Simulation summary

compound	space group	theory	result
CsI₆In₂Np	R3	r2SCAN+U	Np 5f orbital occupancy per atom 4.2; occupied Np 5f band center relative to the valence band maximum -1.09 eV; I 5p orbital occupancy per atom 5.3; occupied I 5p band center relative to the valence band maximum -2.22 eV
Sc3CoAu	Fmmm	r2SCAN meta-GGA	average volume of scandium atoms by Bader partitioning 12.5 Å³; average volume of cobalt atoms by Bader partitioning 26.5 Å³; average volume of gold atoms by Bader partitioning 31.5 Å³
Br₅LiNpRb	C2/c	r2SCAN+U	net magnetization 0.00 μB/atom
La2Co2Te	P63/mmc	r2SCAN meta-GGA	Fermi-level DOS projected onto La 5d orbitals (per eV per La atom) 0.55; Fermi-level DOS projected onto La 4f orbitals (per eV per La atom) 0.034; Fermi-level DOS projected onto Co 3d orbitals (per eV per Co atom) 0.23; Fermi-level DOS projected onto Te 5s orbitals (per eV per Te atom) 0.007; Fermi-level DOS projected onto Te 5p orbitals (per eV per Te atom) 0.071